DFT results

| Compound | Space group | Method | Remark | Maximum zone-center phonon frequency (no LO-TO splitting) [cm^-1] |
|---|---|---|---|---|
| Pd4Au4Ge | I4/mmm, No. 139 | PBEsol | without LO-TO splitting | 186 |
| Ag4RbFr3 | Pmmm, No. 47 | PET-MAD-S 1.6 (machine-learned potential) | without LO-TO splitting | 68 |